Q: What does DFT (PBEsol) give for the (100) surface plane of Ge2 Ir1 Pt1 [Pmn21] (3.7 Å thin film)?
A: The density of electronic states g(E) within roughly 0.2 eV on either side of the Fermi level is 0.710 states/eV per atom.

Task: estimate the DFT (PBE) result for a (110) film of SiO2 (about 12 Å thick, with Se for the outermost O).
Answer: density of electronic states g(E) within roughly 0.2 eV on either side of the Fermi level 0.093 states/eV per atom

Q: What does DFT (PBE) give for the (110) surface plane of gold (Au) [Fm-3m] (13.0 Å thin film)?
A: The density of electronic states g(E) within roughly 0.2 eV on either side of the Fermi level is 0.281 states/eV per atom.

Q: What does DFT-LDA give for TiSn2Se6 [C2/m]?
A: The density of electronic states g(E) within roughly 0.2 eV on either side of the Fermi level is 0.316 states/eV per atom.

Task: estimate the DFT (PBEsol) result for a slab cut parallel to the (100) plane of ordered W0.4Mo0.6 (t_film ≈ 13 Å, surface ∥ parent {211}_cubic, outermost Mo → Co).
Answer: density of electronic states g(E) within roughly 0.2 eV on either side of the Fermi level 0.844 states/eV per atom

Task: estimate the DFT (r2SCAN) result for a (0001) film of Li (about 10 Å thick, with Au for the outermost Li).
Answer: density of electronic states g(E) within roughly 0.2 eV on either side of the Fermi level 0.310 states/eV per atom

Task: estimate the RPBE result for the (001) surface plane of orthorhombic nickel monogermanide [Pnma] (8.6 Å thin film).
Answer: density of electronic states g(E) within roughly 0.2 eV on either side of the Fermi level 0.483 states/eV per atom

Q: What does WC give for Co4 Hf1 Si4 Zr1 [C2/m]?
A: The density of electronic states g(E) within roughly 0.2 eV on either side of the Fermi level is 0.532 states/eV per atom.

Q: What does DFT (PBEsol) give for the (11-20) surface plane of Ag1 Al1 [R-3m] (10.2 Å thin film)?
A: The density of electronic states g(E) within roughly 0.2 eV on either side of the Fermi level is 0.384 states/eV per atom.

Q: What does DFT (PBE) give for the (10-10) surface plane of C3 Hf1 Ta2 [P-3m1] (5.5 Å thin film)?
A: The density of electronic states g(E) within roughly 0.2 eV on either side of the Fermi level is 0.524 states/eV per atom.

Task: estimate the DFT (PBE) result for the (10-10) surface plane of Ni1 Sn2 Zn1 [P-3m1] (3.7 Å thin film).
Answer: density of electronic states g(E) within roughly 0.2 eV on either side of the Fermi level 0.736 states/eV per atom

Task: estimate the DFT (PBE) result for the (001) surface of MnP-type PdSi [Pnma] (6.2 Å film).
Answer: density of electronic states g(E) within roughly 0.2 eV on either side of the Fermi level 0.467 states/eV per atom

Q: What does DFT (PBEsol) give for a slab cut parallel to the (100) plane of Co1 Ni1 Si4 (t_film ≈ 8 Å, surface ∥ parent {110}_cubic, outermost Co → Pt)?
A: The density of electronic states g(E) within roughly 0.2 eV on either side of the Fermi level is 0.149 states/eV per atom.

Q: What does DFT-LDA give for Ag2 Li1 [P2/m]?
A: The density of electronic states g(E) within roughly 0.2 eV on either side of the Fermi level is 0.249 states/eV per atom.

Task: estimate the r2SCAN+SOC result for the (110) surface plane of Mo1 Re2 Ti1 [Fm-3m] (8.8 Å thin film).
Answer: density of electronic states g(E) within roughly 0.2 eV on either side of the Fermi level 0.770 states/eV per atom

Task: estimate the DFT-LDA result for the (110) surface plane of Ag1 Al2 Cu1 [Pmmm] (6.1 Å thin film).
Answer: density of electronic states g(E) within roughly 0.2 eV on either side of the Fermi level 0.348 states/eV per atom